| Formula | Space group | Case | Method | Result |
|---|---|---|---|---|
| LuIn3O6 | P-3, No. 147 | - | the study of doping limits (r²SCAN, against HSE06's band edges) | p-type doping limit above the VBM 0.95 eV |
| Mg7VO8 | Fm-3m | - | r2SCAN | V/N 9.4 Å³ per atom |
| Pa3Si | Pm-3m | - | r2SCAN | area-averaged γ of the equilibrium crystal shape (ECS) 1.54 J/m2; flatness of the Wulff polyhedron 1; elongation ratio of the Wulff shape 1; equilibrium morphology sphericity 0.93; energy of formation for a particle 5 nanometres in size -0.044 eV per atom |
| white tin (Sn) | - | - | r²SCAN+rVV10 | magnetic moment 0.00 μ_B/atom |
| MgSnI4 | P-3m1, No. 164 | - | r2SCAN | magnetic moment 0.00 μ_B/atom |
| KNa2VO4 | I-42m, No. 121 | N_{O} | r2SCAN | acceptor emission bandwidth at RT 0.68 eV |
| Hf2SnN MAX phase | - | - | r2SCAN | incompressibility 161 GPa |
| RbNaGe2O5 | P2_1/c, No. 14 | - | HSE06 | V/N 16.1 Å³ per atom |